Simulation summary

* acetylacetone (enol) adsorbed on bare tetragonal W2N(001), of the β-Mo2N type, coverage 0.68 per nm², intact: r²SCAN+rVV10 (remark: the surface is metastable, as it has a lower form) shortest C(adsorbate)-W(surface) bond length 2.22 Å, shortest O(adsorbate)-W(surface) bond length 2.04 Å, largest Δd(C-O) on adsorption 0.209 Å, maximum change in C–C bond length upon adsorption 0.118 Å, largest Δd(O-H) on adsorption -0.027 Å